Computed values

Task: estimate the r²SCAN result for OsWNbB (Cmc21).
Answer: density ρ 14.95 g/cc, ΔE vs. competing phases 106 meV per atom, E_coh 7.51 eV atom⁻¹ and total density of states (TDOS) at E_F 0.22 per eV per atom

Q: What does r²SCAN+rVV10 give for Fe2Ca3O5Br2 (I4mm)?
A: The density ρ is 3.96 g/cc, the ΔE vs. competing phases is 99 meV per atom and the E_coh is 5.14 eV atom⁻¹.

Task: estimate the r²SCAN result for Ga2BeNi (P4mm).
Answer: density ρ 6.78 g/cc, E_coh 3.56 eV atom⁻¹ and total density of states (TDOS) at E_F 0.41 per eV per atom

Task: estimate the r²SCAN result for NiMgSi (P4122) (spin polarization neglected).
Answer: density ρ 4.58 g/cc, E_coh 4.08 eV atom⁻¹ and total density of states (TDOS) at E_F 0.17 per eV per atom

Q: What does r²SCAN give for AlNiSc (Cmcm)?
A: The density ρ is 4.71 g/cc, the E_coh is 4.71 eV atom⁻¹ and the total density of states (TDOS) at E_F is 0.60 per eV per atom.

Q: What does r²SCAN+rVV10 give for BrCl (C2/m)?
A: The density ρ is 2.89 g/cc, the ΔE vs. competing phases is 112 meV per atom and the E_coh is 1.42 eV atom⁻¹.

Q: What does r²SCAN+U give for ZnMnO(PO4) (C2/c)?
A: The density ρ is 4.25 g/cc and the ΔE vs. competing phases is 19 meV per atom.

Task: estimate the rev-vdW-DF2 result for Ti2Cl (P-3m1).
Answer: density ρ 4.04 g/cc and total density of states (TDOS) at E_F 0.848 per eV per atom

Task: estimate the GGA-PBE result for Tl3SbS3 (R3m).
Answer: density ρ 6.48 g/cc and E_coh 2.90 eV atom⁻¹

Task: estimate the r²SCAN result for CuLa2CsTe4 (Cmcm).
Answer: density ρ 5.55 g/cc and E_coh 4.18 eV atom⁻¹

Measurements on CdNa2Ge2S6 (monoclinic, Cc) find a density of 3.128 g/cm³ (calculated from X-ray cell).
Q: What does r²SCAN+rVV10 give for CdNa2Ge2S6 (Fdd2)?
A: The density ρ is 3.12 g/cc, the ΔE vs. competing phases is 4 meV per atom and the E_coh is 3.55 eV atom⁻¹.

Measurements on MoN (phase not stated) find a density of 9.18 g/cm³.
Task: estimate the r²SCAN result for molybdenum mononitride (R-3m).
Answer: density ρ 9.13 g/cc, E_coh 5.66 eV atom⁻¹ and total density of states (TDOS) at E_F 0.423 per eV per atom